Simulation summary

According to LAK on r2SCAN geometries, an In atom (bonded to 5 O; 3.57 Å from the defect) at interstitial H (charge -1; as a hydroxyl; nearest metals Ga at 2.4 Å, In at 2.6 Å, In at 2.7 Å, In at 2.8 Å and In at 2.9 Å) in amorphous oxide of In and Ga in the atomic ratio 3:1 (remark: such values missed their lab check, which had only other elements; a learned potential made the glass; metals trap two of the electrons, and in HSE06 such forms are almost never as stable as charge +1; includes a lasting rearrangement of the glass) has a ¹¹⁵In quadrupolar coupling constant C_Q of 312 MHz.